Computed values

r2SCAN meta-GGA gives SrGeO3 (Pm-3m) a crystallographic density D$_x$ of 6.26 g/cm^3 and a cohesive energy E$_c$ of 5.25 eV atom⁻¹. When SrGeO3 (triclinic, P-1) is measured, the density is 4.47 g/cm³ (direct density measurement).

HSE06 hybrid DFT predicts that FeK$_4$Te$_3$ (P1) has a computed minimum vertical gap between the valence and conduction bands of 2.13 eV and a crystallographic density D$_x$ of 3.18 g/cm^3.

r2SCAN meta-GGA gives AlBa$_2$N$_3$Ni (P2$_1$/c) a crystallographic density D$_x$ of 5.20 g/cm^3, an energy relative to competing phases of 35 meV atom⁻¹ and a cohesive energy E$_c$ of 4.69 eV atom⁻¹.

DFT (PBEsol) predicts that CoMgPt$_2$ (P4/mmm) has a compression modulus of 184 GPa.

r2SCAN+rVV10 gives SeTe$_2$ (P6$_3$mc) a compression modulus of 28 GPa.

r2SCAN meta-GGA gives CoIn$_2$Y (C2/m) (remark: the magnetic order is undecided) a magnetic moment per atom of 0.43 μB/atom.

r2SCAN+rVV10 predicts that Se$_3$Si$_2$ (Cm) has a formation enthalpy of -0.42 eV atom⁻¹.

r2SCAN+rVV10 gives AuMoTe4 (P21) (no spin) a crystallographic density D$_x$ of 8.00 g/cm^3, a cohesive energy E$_c$ of 3.42 eV atom⁻¹ and a N(E$_F$) of 0.267 per eV per atom.

r2SCAN meta-GGA gives GeO$_3$Pt (R$\bar{3}$m) a computed band gap of 0.00 eV.

r2SCAN+U predicts that Al$_2$O$_6$RuV (P1) has a site magnetic moment (max.) of 1.47 Bohr magnetons, a magnetisation μ$_{0M}$ of 0.13 T, a modulus of the electron spin polarization P(E$_F$) of 100 % and an energy change from FM to the most stable non-FM ordering of 10 meV per magnetic atom.

r2SCAN meta-GGA gives Au$_2$Cu$_3$Ti (P4/mmm) (remark: the magnetic order is undecided) a magnetic moment per atom of 0.00 μB/atom.

r2SCAN+rVV10 gives MoNi$_2$S$_5$ (P6$_3$/mmc) a formation enthalpy of -0.43 eV atom⁻¹.